Computed values

formula	space group	system	method	result
ScCsSe2	R-3m	temperature: 300, bands: hse06, carriers: electrons, doping: 19	AMSET without the carriers' screening of phonons (r2SCAN's bands fitted to HSE06's, with spin-orbit coupling)	mobility of electrons at 300 K by AMSET 26 cm²/(V s); mobility of electrons at 300 K by AMSET along the second-best axis 29 cm²/(V s); share of polar phonons in the pure crystal's scattering of electrons at 300 K 99 %; rate at which polar phonons scatter electrons in the pure crystal at 300 K 129.6 per ps; mobility with 10¹⁹ electrons per cm³ at 300 K by AMSET 21 cm²/(V s); conductivity with 10¹⁹ electrons per cm³ at 300 K by AMSET 34 S/cm
In6S7	P2_1/m	-	AMSET without the carriers' screening of phonons (r2SCAN's bands fitted to HSE06's, with spin-orbit coupling)	mobility of electrons at 300 K by AMSET 35 cm²/(V s); peak power factor with electrons at 300 K by AMSET 3.6 μW/(cm K²); Seebeck coefficient with 10¹⁹ electrons per cm³ at 300 K by AMSET -201 μV/K; peak figure of merit with electrons at 300 K for an assumed lattice 0.09; mobility of electrons at 300 K by AMSET along the second-best axis 35 cm²/(V s); rate at which polar phonons scatter electrons in the pure crystal at 300 K 123.8 per ps